First-principles data

WC predicts that Sc2Co3Ir3B4 [Cmmm, orthorhombic] has an electronic DOS in a window of about ±0.4 eV centered on the Fermi energy of 0.516 states/eV per atom.
optB88-vdW gives TaRh [P21/m, monoclinic] an electronic DOS in a window of about ±0.4 eV centered on the Fermi energy of 0.748 states/eV per atom.